First-principles data

Calculations on a P monovacancy (V_{P}) in As2 La1 P3 (#11) (atomic position 2e: 0.28, 0.25, 0.93) with HSE06 yield a (0/-) thermodynamic transition level above the valence band edge of 0.02 eV and a (0/-) thermodynamic transition level below the conduction band edge of 0.07 eV.
Calculations on a random alloy of Cd0.743Mg0.257Se (F-43m) with r²SCAN+rVV10 yield a mean nearest-neighbor Cd–Se bond distance of 2.64 Å and a mean nearest-neighbor Mg–Se bond distance of 2.57 Å.
With r²SCAN with HSE06 band edges, we obtain for a Mo monovacancy (V_{Mo}) in Mo1 O12 Se3 Y2 (#2) (growth conditions giving the lowest defect formation energy) a charge-state 0 formation energy (E_F at the VB maximum) of 6.66 eV.
With r2SCAN, we obtain for the (110) surface plane of Ir8 Mn1 (#139) (3 Ir termination above MnIr2) a work function of 5.46 eV.
Calculations on a neutral O monovacancy (V_{O}) in beta-Li3TaO4 (Wyckoff site 8f, x = 0.17, y = 0.38, z = 0.86, O-rich chemical potential) with r2SCAN yield a ΔE_f without atomic relaxation of 6.73 eV and a ΔM_tot of 0.0 Bohr magnetons.
Calculations on the (103) surface plane of Ge2 Ir2 Sr1 (#139) (Ir termination above Ge) with r2SCAN yield a mean in-plane tensile surface stress of -0.4 N/m.
Calculations on a substitutional F impurity at the Se site (F_{Se}) in 1T-SnSe2 (growth conditions giving the lowest defect formation energy) with r²SCAN+rVV10 with HSE06 band edges yield a formation energy with the Fermi level at midgap of 0.28 eV.
Calculations on a neutral S monovacancy (V_{S}) in S1 Ta6 (#2) (S-rich regime) with r2SCAN yield an energy of formation of 3.46 eV.
Calculations on the (011) surface plane of Sr1 Zn2 (#74) (Sr termination above Zn) with r2SCAN yield a surface formation energy of 0.54 J/m^2.
Calculations on B2 H6 Sr1 (#160) with r²SCAN+rVV10 yield a formation energy of -0.43 eV/atom.
Calculations on the O–P complex (O_{i}–P_{Si}) in beta-Si3N4 with PBE0 (remark: the host may rearrange around O_i(-2)) yield an E_bind (positive = bound) for P_{Si}^+ + O_{i}^2- → (P_{Si}–O_{i})^- of 1.90 eV.
Calculations on Pt2 Rh1 S6 (#12) with r²SCAN+rVV10 yield a monolayer WF of 6.46 eV, a net magnetic moment of the monolayer of 0.99 μB per formula unit, a geometric thickness of one layer (without vdW radii) of 2.54 Å, an interlayer d-spacing of the bulk of 5.29 Å and a minimum interlayer atom–atom distance of 3.46 Å.
With r2SCAN, we obtain for the (001) surface plane of As1 Co1 Nb1 (#62) (Nb termination above As) a site-projected magnetic moment of the outermost Co atoms of 1.54 Bohr magnetons.
With r2SCAN, we obtain for the (101) surface plane of CuAl2-type AgIn2 (In termination above Ag) a work function of 4.15 eV.
With HSE06, we obtain for Zn on Ga's site next to a vacancy of Ga in zinc-blende GaP (F-43m) (remark: Zn_Ga–v_Ga can rearrange into a lower defect; v_Ga can rearrange into a lower defect) an E_bind (positive = bound) for Zn_{Ga}^- + V_{Ga}^2- → (Zn_{Ga}–V_{Ga})^3- of -0.41 eV and an E_bind (positive = bound) for Zn_{Ga}^- + V_{Ga}^3- → (Zn_{Ga}–V_{Ga})^4- of -1.01 eV.
Calculations on a Mg monovacancy (V_{Mg}) in Mg1 O5 Se2 (#60) with r²SCAN with HSE06 band edges yield a (-/2-) thermodynamic transition level above the valence band edge of 1.24 eV and a (-/2-) thermodynamic transition level below the conduction band edge of 3.16 eV.
With r²SCAN with HSE06 band edges, we obtain for a H interstitial defect (H_{i}) in Ge2 Hf1 O6 (#15) a (+/-) thermodynamic transition level above the valence band edge of 4.17 eV and a (+/-) thermodynamic transition level below the conduction band edge of 1.79 eV.
Calculations on a substitutional Si impurity at the Ga site (Si_{Ga}) in Al1 Ga1 Sb2 (#160) with HSE06 yield a (+/0) thermodynamic transition level above the valence band edge of 1.05 eV and a (+/0) thermodynamic transition level below the conduction band edge of 0.00 eV.
Calculations on the (10-11) surface plane of In2 Mg3 Se6 (#146) (a half layer of Se termination above Mg and Se and, on the other side, a half layer of Se termination above Se and Mg) with r²SCAN+rVV10 yield a mean specific surface energy of 0.72 J/m^2 and a directionally averaged mean tensile surface stress f of 0.3 N/m.
With r2SCAN, we obtain for a neutral Ge monovacancy (V_{Ge}) in Ca2 Ge1 (#62) (Ge-rich regime) a ΔE_f without atomic relaxation of 3.46 eV and a ΔM_tot of 1.9 Bohr magnetons.
Calculations on Ba2 O8 Si2 Ti1 (#100) with r2SCAN yield a shortest Si–O bond length of 1.59 Å, a shortest Ti–O bond length of 1.69 Å and a shortest Ba–O bond length of 2.66 Å.
Calculations on a substitutional Li impurity at the Zn site (Li_{Zn}) in Ba3 O12 Sr1 W2 Zn2 (#160) (Wyckoff position 3a (0, 0, 0.63)) with r²SCAN with HSE06 band edges yield a no. of unpaired e⁻ (charge +2) of 1, a no. of unpaired e⁻ (charge +1) of 0.00 and a no. of unpaired e⁻ (charge -1) of 0.00.
With r²SCAN with HSE06 band edges, we obtain for interstitial P in chalcopyrite CdGeP2 (I-42d) an E_ZPL (electron capture, initial charge +1) of 0.85 eV and a d_FC (electron capture, initial charge state +1) of 0.81 eV.
Calculations on the (101) surface plane of stannite-type Cu2ZnSnS4 (a half layer of Zn termination above S) with r2SCAN yield a surface formation energy of 0.70 J/m^2.
With HSE06, we obtain for C on O's site next to interstitial Cu in α-quartz SiO2 (P3221) (remark: the host may rearrange around C_O–Cu_i(-3); C_O–Cu_i(-3) may not be converged; shallow levels aren't counted) a most negative stable charge state of -3 e.
With r²SCAN with HSE06 band edges, we obtain for a substitutional Cl impurity at the O site (Cl_{O}) in tri-alpha-PbO2-type ZnTa2O6 (Wyckoff position 8d at (0.22, 0.46, 0.57)) (remark: further charges may be stable) a no. of unpaired e⁻ (charge +1) of 0.00 and a no. of unpaired e⁻ (charge 0) of 1.
With HSE06, we obtain for the vacancy–Ga complex (V_{In}–Ga_{In}) in bixbyite In2O3 a total magnetic moment in charge state 0 of 1 Bohr magnetons, a total magnetic moment in charge state -1 of 0 Bohr magnetons and a total magnetic moment in charge state -3 of 0 Bohr magnetons.
With HSE06, we obtain for the (110) surface plane of Ca1 Fe1 O1 Se1 (#36) (O termination above Fe, from the bulk band edges) an ionization potential of 5.67 eV.
Calculations on the (0001) surface plane of In1 O3 Sc1 (#148) (In termination above 3 O, from the bulk band edges) with HSE06 yield an ionization potential of 7.08 eV.
With r2SCAN, we obtain for a H interstitial defect (H_{i}) in Te1 Zn1 (#216) a metastable (+/0) thermodynamic transition level above the valence band edge of 1.22 eV and a metastable (0/-) thermodynamic transition level above the valence band edge of 0.42 eV.
With r²SCAN+rVV10 with HSE06 band edges, we obtain for a substitutional Co impurity at the vanadium site (Co_{V}) in α-V2O5 (#59) (growth conditions giving the lowest defect formation energy) (remark: further charges may be stable) a charge-state -2 formation energy (E_F at the VB maximum) of 8.61 eV.
Calculations on N on S's site in AgCuAl2S4 (I-42m) with r²SCAN with HSE06 band edges (remark: further charges may be stable) yield a no. of unpaired e⁻ (charge 0) of 1 and a no. of unpaired e⁻ (charge -1) of 0.00.